DFT results

- Al$_{4}$NP$_{2}$As (space group No. 160): MACE-MPA-0 (machine-learned potential) E$_{form}$ -0.56 eV/atom
- Ba$_{2}$SrMn$_{5}$ (space group No. 40): PBE E$_{form}$ 0.52 eV/atom
- Hf4WN5 (space group I4/mmm): LAK (remark: doubtful: it includes the strain energy of another functional's geometry) E$_{form}$ -1.40 eV/atom
- In6TeO12 (space group R-3): SCAN E$_{form}$ -1.75 eV/atom
- CoAu3Cu2Sn6 (space group P-3m1): MACE-MPA-0 (machine-learned potential) E$_{form}$ -0.10 eV/atom
- ZrNb$_{3}$O$_{8}$ (space group No. 65): r²SCAN E$_{form}$ -2.94 eV/atom
- RhCo7 (space group Fmmm): vdW-DF-cx E$_{form}$ 0.05 eV/atom
- SrAu$_{2}$S$_{4}$ (space group No. 88): PBEsol (remark: doubtful: it includes the strain energy of another functional's geometry) E$_{form}$ -0.69 eV/atom